First-principles data

| Crystal | Space group | Functional | Bare plasma frequency ω_pl [eV] | rms electron group velocity at E_F [×10⁵ m/s] | Bulk resistivity × electron mean free path [×10⁻¹⁶ Ω m²] | min. plasma freq. [eV] | Largest principal plasma frequency [eV] | Product of resistivity and electron mean free path along the most favourable axis [×10⁻¹⁶ Ω m²] |
|---|---|---|---|---|---|---|---|---|
| orthorhombic Be2Ir | Cmcm | DFT-r2SCAN | 5.90 | 8.60 | 12.6 | 4.57 | 7.91 | 7.56 |